F adatom on Ru(10-10), F coverage 1.4 atoms/nm², lowest-energy site | rev-vdW-DF2 (remark: this method missed its lab check on pure metals) | reaction energy of HF(g) → F* + ½ H2(g), negative if exothermic: -0.68 eV
bare m-ZrO2(-111) surface, ordered monolayer of the carboxylic acid C12H24O3 (R-COOH → RCOO* + H*, R = 11-hydroxyundecyl, H* on a surface anion), 1-molecule cell, 2.25 molecules/nm² | r²SCAN+rVV10 on rev-vdW-DF2 geometries (remark: this kind of calculation missed its lab check; such changes were mostly too negative) | change in work function after coating, taken as the vacuum-level step with band bending neglected: -1.99 eV
RhSi (Pnma), vacancy-mediated migration of Au, substitutional on the Rh site, paired with a Rh vacancy, b < a < c setting | DFT-r2SCAN (remark: not checked against measurements; an upper bound; activation energies built on it missed their lab check) | migration energy along [010]: 3.15 eV | upper bound on Em for in-plane migration in (001): 3.28 eV | highest transition-state energy among the impurity hops, referenced to the ground-state impurity–vacancy complex: 2.68 eV
clean α-Al2O3(0001), C atom (bonded to 2 H and O, and to O of the surface) of intact adsorbed HCHO, adsorbed at a surface density of 0.73 × 10¹⁴ per cm² | PBEsol ΔSCF on r²SCAN+rVV10 geometries (remark: not checked against measurements) | C 1s core-level shift (CLS) referenced to C coordinated by 2 H and O in gas-phase HCHO: -2.37 eV
bare Pt(111), ordered monolayer of the carboxylic acid C8H8O2 (R-COOH → RCOO* + ½ H2, R = benzyl) | BEEF-vdW on rev-vdW-DF2 geometries (remark: this kind of calculation missed its lab check) | surface coverage that minimizes the energy per molecule (out of 3.75, 4.28 and 5): 3.75 molecules/nm²
wurtzite-type ZnO(10-10), clean surface, ligand transfer O* + POCl3 → O-POCl2* + Cl*, which hands Cl to a top Zn atom (originally bonded to 3 O), 1.34 nm^2 surface supercell | r²SCAN+rVV10 | ZPE(TS) − ZPE(adsorbed state): -0.01 eV | zero-point correction to the apparent activation barrier, measured from the separated reactants: 0.01 eV | zero-point energy correction to the pre-reaction adsorption energy: 0.02 eV | zero-point contribution to the reaction energy, referenced to the separated reactants and taken to the product: 0.04 eV
Pca2_1 Hf0.5Zr0.5O2(001) ferroelectric capacitor with Si-terminated CoSi2(001) electrodes under short-circuit boundary conditions, 8 cation planes thick, ordered alloy, fluorite-type CoSi2 strained to fit the film, abrupt single-domain model, polarization counted from cubic fluorite, with 1/2 O removed for each outermost cation at its top interface, at the top electrode | TASK on r²SCAN+rVV10 geometries (remark: the same calculation in r2SCAN+rVV10 missed its lab check; the electrode is strained by up to 5.1%; includes any change in the interface's bonding) | electron barrier with polarization pointing away from the electrode minus that with it pointing toward the electrode: 0.56 eV
AlN(0001), with three F for every four top Al atoms, surface Al atom (bonded to 3 N, and to N of the adsorbate; 1.7 Å below the adsorbate-free surface's top heavy atom) beside intact adsorbed HNMe2, coverage 1.00 per nm² | HSE06 ΔSCF on r²SCAN+rVV10 geometries (remark: its lab check passed, but had no case like this; the slab has an unscreened polarization field; the slab's own field lowers the top's lines by roughly 0.55 eV against the substrate's; a bond of the surface opens) | aluminum 2p3/2 core-electron binding energy shift (ΔCEBE) from the same level in the substrate: 0.11 eV